Calculations on LaAlGe [P-6m2, no. 187] with r2SCAN meta-GGA yield a net moment of 0.00 μB per atom.
Calculations on K<sub>2</sub>MnCl<sub>4</sub> [I4/mmm, no. 139] with r2SCAN+U+rVV10 yield a net moment of 0.00 μB per atom.
With r2SCAN meta-GGA, we obtain for KSrAu2Si2 [P-6m2] a net moment of 0.00 μB per atom.
Calculations on Li3Nd2LuS6 [P-3m1] with r2SCAN meta-GGA (remark: 4f moments left out) yield a net moment of 0.00 μB per atom.
Calculations on ScFeH<sub>4</sub> [P4/mmm, no. 123] with r2SCAN meta-GGA yield a net moment of 0.00 μB per atom.
Calculations on Dy<sub>2</sub>RuGa<sub>6</sub> [Fm-3m, no. 225] with rev-vdW-DF2 (remark: 4f moments left out) yield a net moment of 0.00 μB per atom.
With r2SCANh, we obtain for Ra<sub>2</sub>HgWO<sub>6</sub> [I4/m, no. 87] a net moment of 0.00 μB per atom.
With r2SCAN+rVV10, we obtain for PbCr<sub>3</sub>O<sub>6</sub> [C2/m, no. 12] a net moment of 0.00 μB per atom.